FeCo in Cmmm, (0 1 0) surface, 4.0 Å film by PBE => magnetic moment 2.33 Bohr magnetons per atom
CdCoF4 in Cmmm, (0 1 0) surface, 3.5 Å film by PBEsol => magnetic moment 0.50 Bohr magnetons per atom
Fe2PtNi3 in P4/mmm by PBEsol => magnetic moment 1.23 Bohr magnetons per atom
MnO, (001) film, about 11 Å thick, with Cu for the outermost Mn by LDA => magnetic moment 1.30 Bohr magnetons per atom